| Formula | System | Theory | Remark | Result |
|---|---|---|---|---|
| isolated system of one neutral iron atom and one neutral silver atom | lowest state identified, atoms colliding head-on, vs. initial relative kinetic energy | scalar-relativistic MP2 | not checked against measurements; less sure, as one determinant describes the pair poorly | distance of closest approach (at 1 eV) 1.900 Å; distance of closest approach (at 30 eV) 1.329 Å |
| amorphous SiO2 with 4.1 OH per 100 Å² of surface | reaction O-H* + HfCp2Cl2 → O-Hf(C5H5)2Cl* + HCl (HfCp2Cl2 = dichlorobis(cyclopentadienyl)hafnium), 1.45 nm² supercell | HSE06-D3(BJ)//r2SCAN+rVV10 | r2SCAN+rVV10 missed its lab check on barriers; a lower path may exist; one patch of a glass that a learned potential made; the slab has a lower form | transition-state energy (relative to the separated reactants) -0.47 eV |